## Pt2SBr2 (Pmmm)
HSE results
theoretical least direct gap: 1.78 eV

## LiAlSi$_{2}$N$_{4}$ (Cmc2$_{1}$, No. 36)
GGA-PBE results
theoretical least direct gap: 4.03 eV